Task: estimate the rev-vdW-DF2 result for atomic O adsorbed on Ir(211) precovered with 1.6 hfac per nm² (1.82 nm² cell, hfac: hexafluoroacetylacetonate).
Answer: adsorbate net charge from Bader charge analysis -0.73 e, change in surface work function after adsorption -0.04 eV and maximum harmonic vibrational wavenumber of the adsorbate 564 cm^-1

Task: estimate the optB88-vdW//rev-vdW-DF2 result for the reaction Hf(N(CH3)2)2Cp(NH)* → Hf(N(CH3)2)2CpN* + H* on Hf/N-terminated HfN(100) (remark: this method puts whole depositions too far uphill).
Answer: ΔrE for separately adsorbed species 0.28 eV

Q: What does harmonic transition-state theory on r²SCAN+rVV10//rev-vdW-DF2 give for AlH₃I* + Cu* ⟶ AlH₂I* + CuH* on the mixed Al-Cu termination of the η2 phase of CuAl, (001) with axes b < c < a (remark: the same calculation in rev-vdW-DF2 missed its lab check on barriers; the saddle is only one stage's, and another may be higher; DFT didn't follow the whole path)?
A: The log10 of the forward reaction rate per site in s⁻¹ at unit coverages and 200 °C is 9.5, the log10 of the forward reaction rate per site in s⁻¹ at unit coverages and 300 °C is 10.2, the log10 of the forward reaction rate per site in s⁻¹ at unit coverages and 400 °C is 10.7 and the log10 kb (s⁻¹ per site, unit coverages) at 300 °C is 6.4.

Q: What does r²SCAN on HSE06 geometries give for Os_Zn in wurtzite ZnO (space group P6₃mc, No. 186) (charge +3, spin 1/2, about Cs symmetry, nucleus: O with 3 Zn at 1.97 to 2.00 Å and 1 Os at 2.07 Å, 2.07 Å from the atom with the most spin)?
A: The quadrupolar coupling constant χ of oxygen-17 is -2.15 MHz and the Voronoi spin population of the atom is 0.018 electrons.

Q: What does LC-ωPBE-D3(BJ)/SMD//B3LYP-D4 give for water attack on the SiN_x model cluster SiF₃-NHSiH₃ in the aqueous phase with rupture of the Si–N bond (without additional explicit water molecules, etchant 1 mol L⁻¹, associative route other than the lowest path found) (remark: this method missed its lab check; ωB97M-V's Si-N barriers are far below those from measured etch rates)?
A: The activation free energy at 25 °C (largest rise from the reactants or any earlier minimum) is 101.8 kJ/mol.

Q: What does RPBE-D3//r²SCAN+rVV10 give for Br₂ on clean monoclinic ZrO₂(1̄11) (adsorbed as the whole molecule, 0.75 per square nanometre) (remark: not checked against measurements; at best metastable, as a reacted form is lower in r2SCAN+rVV10)?
A: The ΔE_ads (negative means binding) is -0.67 eV.

Q: What does r²SCAN+rVV10 give for an O atom (bonded to C, and to Ti of the surface) of intact adsorbed EtCOOH on hydroxyl-covered anatase TiO₂(001) with a terminal OH density of 4.7 × 10¹⁴ cm⁻² (areal coverage of 0.78 per square nanometer) (remark: the real surface's full reconstruction is left out)?
A: The O–C bond length is 1.26 angstrom, the bond length between adsorbate O and surface Ti is 2.01 angstrom and the z coordinate relative to the highest non-hydrogen atom of the slab without adsorbate is 0.4 angstrom.

Task: estimate the r2SCAN result for a Ga atom (bonded to 6 O; 3.71 Å from the defect) at interstitial H (charge -1; as H on metal; nearest metals In at 1.8 Å, In at 1.9 Å, In at 3.0 Å, In at 3.1 Å and In at 3.1 Å) in indium gallium oxide (amorphous, 3 In per 1 Ga) (remark: such values missed their lab check; a learned potential made the glass; usually not the lowest form at this charge).
Answer: ⁷¹Ga QCC (C_Q) -27.2 MHz and electric field gradient asymmetry parameter 0.39

Task: estimate the r²SCAN+rVV10 result for wurtzite Al0.67Sc0.33N with Zn on 2.08% of the cation sites and O on 2.08% of the anion sites (stress-free, one quasi-random Al31Sc16ZnN47O cell, uniform polarization reversal through the layered hexagonal structure).
Answer: spontaneous polarization Ps (half the switched charge along c) 108.0 μC/cm², mean anion displacement between the two polarization states, relative to the cations 1.031 angstrom and average dynamical charge per anion along the switching path -3.01 e

Q: What does harmonic transition-state theory on rev-vdW-DF2 give for the reaction N2H4* → 2 NH2* on Rh(211) precovered with 1.7 (MeCp) per nm² (1.78 nm² of surface per periodic cell) (remark: this method missed its lab check on clean surfaces' barriers; the layer has a lower arrangement that the search missed; any barrier to entering the layer is left out)?
A: The common logarithm of the reaction probability per surface collision from the gas phase at 300 °C, layer blocking not included is 0.0.

Q: What does PBEsol on HSE06 geometries give for Be on Si's site next to interstitial O in 4H-SiC (space group P63mc) (4H polytype, charge -1, spin 1/2, on the quasi-cubic site of Si, about Cs symmetry, nucleus: Si with 1 O at 1.67 Å and 3 C at 1.83 to 1.87 Å, 2.49 Å from the atom with the most spin)?
A: The Voronoi spin population of the atom is 0.017 electrons.

Task: estimate the PBEsol ΔSCF on r²SCAN+rVV10 geometries result for a C atom (bonded to 3 F and C; one of 2 alike) of intact adsorbed hexafluoroacetylacetone (enol) on bare bixbyite In2O3(111) (coverage 0.56 per nm²) (remark: not checked against measurements).
Answer: carbon 1s core-level shift relative to C bonded to 3 F and C in hexafluoroacetylacetone vapour, averaged over 2 such atoms -1.94 eV

Q: What does r2SCAN give for the N_O-Hᵢ complex in beta-Ga₂O₃ (at the O site with 3 Ga neighbors (average distance 1.87 Å), spin moment 1 μB in the +1 charge state and 0 μB in the 0 charge state, with the 0 charge state in a metastable structure) (remark: one charge is never the lowest (negative U); the host also self-traps holes; such energies were too low in their lab check)?
A: The vertical emission energy for radiative capture of a hole by the defect in charge state 0 is 0.80 eV and the vertical optical ionization energy, hole to the valence band, initial charge state +1 is 2.85 eV.

Task: estimate the HSE06 ΔSCF result for a Ga atom (bonded to 6 O at 1.89 to 2.29 Å; 3.3 Å from the defect's centre; 0.2 Å into the amorphous InGaZn4O7 from the interface) at an O vacancy with added NH (charge +6; 1.6 Å into the amorphous InGaZn4O7 from the interface) in a stack of amorphous HfO₂/amorphous InGaZn₄O₇ heterostructure (remark: atoms' shifts narrowly missed their lab check; one small model of the interface; includes a wider rearrangement of the stack; an unsure alignment; atoms move off their sites; the passivant doesn't stay bonded at the defect).
Answer: ΔEB(Ga 2p) referenced to the average line position inside the a-InGaZn₄O₇ layer without the defect 0.30 eV

Q: What does a mean-field microkinetic model on RPBE//rev-vdW-DF2 (worse than guessing on published processes) give for thermal (plasma-free) ALD of W on W(110), WBr₅ + H₂O chemistry (doses: 10 Pa for 2 s then 100 Pa for 10 s, with 5 s purges) (remark: this model missed its lab check; saturation is unsure, as dense layers rebuild the surface; no growth of W; that may be false, as this functional puts deposition too far uphill)?
A: The net areal density of W atoms added per cycle at 100 °C is 0.00 atoms/nm², the net areal density of W atoms added per cycle at 200 °C is 0.00 atoms/nm² and the net areal density of W atoms added per cycle at 300 °C is -0.12 atoms/nm².

Q: What does HSE06 give for the Ge_Si-S_O complex in quartz (SiO₂) (space group P3₂21, No. 154) (lowest formation energy configuration for each q) (remark: the supercell may bias an open shell's anisotropy; not checked against measurements)?
A: The change in defect formation energy at -1.5% volumetric strain under hydrostatic deformation, charge state +1, Fermi level at the VBM is 40 meV, the change in defect formation energy at +1.5% volumetric strain under hydrostatic deformation, charge state +1, Fermi level at the VBM is -31 meV, the formation enthalpy change of the defect in charge state +1 with -2% equibiaxial strain in the (001) plane, Fermi energy at the valence-band edge is 104 meV, the formation enthalpy change of the defect in charge state +1 with +2% equibiaxial strain in the (001) plane, Fermi energy at the valence-band edge is -56 meV, the strain-induced shift in formation energy for the lowest-energy defect orientation, uniaxial stress along [100], -1% strain, q = +1, EF = E_VBM is 7 meV and the strain-induced shift in formation energy for the lowest-energy defect orientation, uniaxial stress along [100], +1% strain, q = +1, EF = E_VBM is -39 meV.

Q: What does harmonic transition-state theory on r²SCAN+rVV10//rev-vdW-DF2 give for the reaction AlH3(N(CH3)3)* → AlH2(N(CH3)3)* + H* on Al/Co-terminated CoAl(110) precovered with 14.3 Al per nm² (0.91 nm² of surface per periodic cell) (remark: the same calculation in rev-vdW-DF2 missed its lab check on clean surfaces' barriers; the barrier may be too high, as the path starts above the reactants' lowest state; the slab's lower magnetic state isn't used; may be too fast, as any rise to the separated fragments isn't counted)?
A: The 200 °C forward rate constant, log10(k/s⁻¹) is 9.5, the 300 °C forward rate constant, log10(k/s⁻¹) is 10.2, the 400 °C forward rate constant, log10(k/s⁻¹) is 10.8 and the log10 of the reactive sticking probability at 300 °C is 0.0.

Task: estimate the r2SCAN result for H interstitial in 3:1:2 (In:Si:Zn) amorphous In-Si-Zn oxide (remark: a learned potential made the glass; not checked against measurements; leaves out levels buried in the valence band; some of its traps are shallow in r2SCAN, and may ionise in a larger cell).
Answer: spread (standard deviation) across sites of the occupied Kohn–Sham defect state for a hydroxyl next to two trapped electrons, charge state -1 0.37 eV

Q: What does r²SCAN-D4/SMD//B3LYP-D4 with 12 explicit outer waters give for the reduction of [PtCl(OH)₃(H₂O)₂] to [PtCl(OH)₃]²⁻ in aqueous solution, taking up 2 e⁻ and releasing 2 H₂O (remark: the method's mean absolute error on like measurements is 0.30 V)?
A: The standard reduction potential vs. SHE is 0.32 V.

Task: estimate the r²SCAN+rVV10 result for the reaction 1/2 H2(g) → H(surface) on initially bare cubic TaN(100), after adsorbing 15.6 H per nm² (0.77 nm² cell) (remark: not checked against measurements; a rebuilt layer, which a real surface needn't reach; r2SCAN+rVV10's magnetism here may be an artefact; the slab may be too thin; the starting surface has a lower form).
Answer: mean energy change of the reaction on going from zero to this coverage -0.45 eV and mean energy change of the reaction on going from 10.4 nm⁻² to this coverage -0.62 eV

Task: estimate the ωB97M-V//ωB97X-D3(BJ) result for the ligand-exchange pathway from NiCl₂ + SiH(CH₃)₃ to NiHCl + SiCl(CH₃)₃ in the gas phase (remark: not checked against measurements).
Answer: ΔrH(298 K) 25.7 kJ/mol, free enthalpy of reaction ΔrG at 100 °C and 1 bar 19.7 kJ/mol, free enthalpy of reaction ΔrG at 200 °C and 1 bar 17.4 kJ/mol, free enthalpy of reaction ΔrG at 300 °C and 1 bar 15.0 kJ/mol and free enthalpy of reaction ΔrG at 400 °C and 1 bar 12.5 kJ/mol

Q: What does LAK on r²SCAN geometries give for an O atom (bonded to 2 In and 2 Zn; 3.29 Å from the defect) at an O vacancy with one H 4.2 Å away (charge -1; as H on metal; the missing O was bonded to 1 In and 3 Zn; the metals nearest to the vacant site are Ga at 1.5 Å, In at 1.8 Å, Zn at 2.5 Å, Zn at 2.6 Å and Zn at 3.3 Å) in amorphous oxide with a metal composition of In:Ga:Zn = 1:1:4 (remark: such values missed their lab check; a learned potential made the glass; metals trap two of the electrons, and in HSE06 such forms are almost never as stable as charge +1)?
A: The C_Q(¹⁷O) is -2.12 MHz.

Q: What does BEEF-vdW on rev-vdW-DF2 geometries give for an ordered monolayer of the thiol C10H5F17S (R-SH → RS* + ½ H2, R = 1H,1H,2H,2H-perfluorodecyl) on adsorbate-free ZrN(100) (remark: this kind of calculation missed its lab check)?
A: The most stable coverage by energy per molecule (among 2.73, 3.18 and 3.82) is 2.73 molecules/nm².

Task: estimate the r²SCAN+rVV10 result for anatase TiO2 with 1 In for Ti and 1 Sb for Ti in 16 formula units (lowest arrangement found, stress-free, space group P1) (remark: not checked against measurements).
Answer: mean distance between titanium and its coordinating neighbours 1.948 angstrom, shortest Ti–ligand distance 1.833 angstrom, effective coordination number (ECN) of titanium 5.9, maximum displacement of titanium atoms from their ideal sites 0.11 angstrom, mean distance between antimony and its coordinating neighbours 1.964 angstrom and shortest Sb–ligand distance 1.950 angstrom